DFT results

When an O atom (bonded to 4 Zn; 2.90 Å from the defect) at an O vacancy holding two H (charge 0; as two H on metals; the missing O was bonded to 3 In and 1 Zn; nearest metals In at 2.1 Å, In at 2.3 Å, Zn at 2.3 Å, In at 2.4 Å and Zn at 2.9 Å) in non-crystalline InGaZnO4 is calculated with LAK on r2SCAN geometries (remark: such values missed their lab check; a learned potential made the glass; includes a lasting rearrangement of the glass), the ¹⁷O quadrupole coupling constant (C_Q) is 2.68 MHz.